DFT results

## CaRbCl₃ (R3c), neutral point defect Ca_Rb, 40 atoms per supercell
DFT (PBEsol) results
remark: doubtful: the moment doesn't fit the electron count, so bands are partly filled on this k-mesh
theoretical widest gap in the density of states around EF: 4.828 eV
theoretical energy separation between the highest filled and lowest empty states: 0.000 eV

## Al₄Pd₅Mg (110) (P4/mmm), thickness t = 6.4 Å
r2SCAN meta-GGA results
density of states within about 0.2 eV of the Fermi energy: 0.355 states/eV per atom

## BiTaO4 (P-1), Sb substituting for Bi (site 2 of 2), 1 in 4
DFT (PBEsol) results
substitution energy E_sub: 0.33 eV

## HfPtS2Se2 (P-3m1), neutral Hf-on-Pt antisite, 24-atom cell
HSEsol results
theoretical widest gap in the density of states around EF: 0.915 eV
theoretical energy separation between the highest filled and lowest empty states: 0.915 eV